Task: estimate the DFT-LDA result for hexagonal InPtLa (No. 189).
Answer: density of states within about 0.4 eV of the Fermi level 0.672 states/eV per atom

Q: What does GGA-PBE give for cubic GaTa3 (No. 223)?
A: The density of states within about 0.4 eV of the Fermi level is 1.193 states/eV per atom.

Q: What does r2SCAN meta-GGA give for orthorhombic AlGaNAs (No. 25)?
A: The density of states within about 0.4 eV of the Fermi level is 0.121 states/eV per atom.

Q: What does GGA-PBEsol give for a neutral N monovacancy (next to 6 Mo) in trigonal MoTiCN (No. 156) (32-atom cell)?
A: The density of states within about 0.4 eV of the Fermi level is 0.463 states/eV per atom.

Task: estimate the GGA-PBEsol result for a neutral N monovacancy (site 2 of 4) in orthorhombic TiZr2HfN4 (No. 25) (32-atom cell).
Answer: density of states within about 0.4 eV of the Fermi level 0.372 states/eV per atom

Task: estimate the GGA-PBE result for rock-salt manganous oxide (remark: not the ground state).
Answer: density of states within about 0.4 eV of the Fermi level 0.400 states/eV per atom, spin polarisation near the Fermi level 29.33 % and largest spin moment on one atom 4.321 μB
In the lab, it shows an ordered moment of 4.58 μB (for Mn).

Task: estimate the GGA-PBE result for a Zn-for-Al substitution (next to 4 N) in trigonal Al2Ga4N5P (No. 156) (1 in 8).
Answer: density of states within about 0.4 eV of the Fermi level 0.040 states/eV per atom

Q: What does GGA-PBE give for tetragonal Al2Ru2LaB (No. 123)?
A: The density of states within about 0.4 eV of the Fermi level is 0.408 states/eV per atom.

Q: What does MS2 give for Ag2AlIn (Pmm2)?
A: The density of states within about 0.4 eV of the Fermi level is 0.285 states/eV per atom.

Task: estimate the GGA-PBEsol result for a neutral Ti monovacancy in orthorhombic TiHfN2 (No. 59) (32-atom cell).
Answer: density of states within about 0.4 eV of the Fermi level 0.350 states/eV per atom

Q: What does r2SCAN meta-GGA give for an In-for-Al substitution (site 1 of 2) in D022 vanadium trialuminide (1 in 27)?
A: The density of states within about 0.4 eV of the Fermi level is 0.210 states/eV per atom.

Task: estimate the rev-vdW-DF2 result for a neutral Mo-on-Al antisite defect (next to 8 Al, 1 Mo and 3 Ti) in monoclinic Al6MoTi (No. 12) (24-atom cell).
Answer: density of states within about 0.4 eV of the Fermi level 0.452 states/eV per atom